DFT results

According to r2SCAN+rVV10 on rev-vdW-DF2 geometries, an ordered monolayer of the thiol C11H22S (R-SH → RS* + H*, R = undec-10-enyl, H* on a surface anion) on clean Cu2O(111) surface (molecular coverage 3.23 nm⁻², 1 per periodic cell) (remark: not checked against measurements; a non-stoichiometric surface may be more stable; includes a rearrangement of the surface) has a per-molecule reaction energy ΔE_r (from the uncoated surface and gaseous reactant, ΔE_r < 0 favorable) of -2.65 eV. According to PBE0-D3(BJ)//ωB97X-D3(BJ), gaseous AlF3(OMe2) (name: (dimethyl ether)trifluoroaluminium) (remark: not checked against measurements) has an ionization energy without geometry relaxation of 12.12 eV and an adiabatic ionization potential (cation consists of loosely bound fragments) of 10.73 eV.